Simulation summary

1. Rb₂CdZnH₂Te₂ in Pna2₁, No. 33, neutral vacant Zn site (Vac_Zn), Zn-rich growth conditions: r²SCAN+rVV10 formation energy 1.53 eV